Crystal  System  Method  Remark  Theoretical bandgap energy (counting any defect levels) [eV]
rock salt Ga0.75Sc0.25N with In on 4.17% of the cation sites  stress-free, one quasi-random Ga34Sc12In2N48 cell  LDA  the same calculation in HSE06 missed its lab check  1.4